Simulation summary

Task: estimate the r2SCAN+rVV10 result for the band of the C-H stretch of CH3 bonded to Si (one mode per cell) at the reacting site after the step O-H* + HfCl4 → O-HfCl3* + HCl on α-cristobalite SiO2(101) with 2.4 OSiMe3 and 2.4 OH per nm² (1.6 nm² cell) (remark: such values missed their lab check in r2SCAN+rVV10; one of several forms of this termination; the product may have lower forms).
Answer: band position (harmonic approximation) 3087 cm-1, anharmonic frequency (Morse estimate) 2962 cm-1 and harmonic frequency ω of the deuterated analog (D for H) 2271 cm-1